Calculated properties

the reaction MoHCp(CO)3* → MoH(cyclo[CCHCHCHCH])(CO)3* + H* on Mo(110) precovered with 11.4 O per nm² (1.75 nm² surface supercell) was studied in rev-vdW-DF2 (remark: this method missed its lab check on clean surfaces' barriers; the layer has a lower arrangement that the search missed; the barrier may be far too high, as the path may not begin at the reactant's lowest pose; it binds differently on the clean surface), where its difference in gas-referenced transition-state energy between the covered and clean surfaces (covered − clean) equals 3.21 eV. the reaction Ru(dmbd)(CO)3* + O* → Ru(dmbd)(CO)2* + CO2* on Ru(10-15) precovered with 5.9 O per nm² (1.69 nm² cell, dmbd: 2,3-dimethylbutadiene) was studied in r²SCAN+rVV10//rev-vdW-DF2 (remark: the same calculation in rev-vdW-DF2 missed its lab check on clean surfaces' barriers; the layer rearranges into a higher form than its reference, and a lower one may exist; the search may have missed a lower arrangement of the layer; the clean surface was searched harder than the layer; it binds differently on the clean surface; the clean surface's cell may differ in width; the clean surface's value is doubtful), where its difference in gas-referenced transition-state energy between the covered and clean surfaces (covered − clean) equals 2.20 eV. Within RPBE//rev-vdW-DF2, the reaction HCOOH* → HCO* + OH* on Rh(111) precovered with 1.9 (Cp) per nm² (1.57 nm² surface supercell) (remark: the clean surface's cell may differ in width) is found to have a difference in gas-referenced transition-state energy between the covered and clean surfaces (covered − clean) of 0.15 eV. Within rev-vdW-DF2, the reaction Zn(C2H5)2* → Zn(C2H5)* + C2H5* on Ir(111) precovered with 2.5 Me-amd per nm² (1.61 nm² cell, Me-amd: N,N'-dimethylacetamidinate) (remark: this method missed its lab check on clean surfaces' barriers; the saddle is mainly another motion than the bond's breaking; the clean surface's cell may differ in width) is found to have a difference in gas-referenced transition-state energy between the covered and clean surfaces (covered − clean) of 0.75 eV.